DFT results

Calculations on In_Si in ordered Ge0.75Si0.25O2 [P2/m] (substitution level 1/4) with r²SCAN (remark: doubtful: it includes the strain energy of another functional's geometry) yield a substitutional energy of 5.6 eV. With revTPSS, we obtain for Va_Si^{0} (4-fold site) in Si4N4SO [Cm] (calculated in a cell of 30 atoms) (remark: doubtful) a total spin moment m_s of the cell of 4 μ_B. With PET-MAD-S 1.6+D3(BJ) (machine-learned potential), we obtain for W3S4Se2 [Cm] (remark: without LO-TO splitting) a highest Γ-point phonon frequency of 417 1/cm. Calculations on the (110) surface of HfSiO4 [I41/amd] (9.4 Å film) with SevenNet-0+D3(BJ) (machine-learned potential) yield a surface energy γ of 1.6 J/m2.